orthorhombic BiCuTiO₄ [Aem2] by r2SCAN+rVV10 → calculated energy gap 0.99 eV